{"formula": "host Ga-O bond close to the interface of an amorphous Al₂O₃ film on amorphous InGa₃Zn₂O₈", "case": "1.3 Å into the amorphous Al2O3 from interface 1, total charge 0, reaction: among the atoms of Ga-O + H2, a step that breaks H-H and forms O-H and Al-H", "xc": "HISS", "remark": "one path at one site in one model; not checked against measurements", "reaction energy (final less initial state) [eV]": 0.98}